Simulation summary

With a mean-field microkinetic model on optB88-vdW//rev-vdW-DF2 (worse than guessing on published processes), we obtain for Ru thermal ALD on Ru(10-11) with Ru(TMM)(CO)3 as the precursor and H2O as the co-reactant (doses: 10 Pa for 2 s then 100 Pa for 10 s, with 5 s purges, tmm: trimethylenemethane) (remark: this model missed its lab check; the model has no sink for the precursor's carbon, so any that stays limits growth) a T_low of the atomic layer deposition window, scanned from 50 to 400 °C of 275 °C.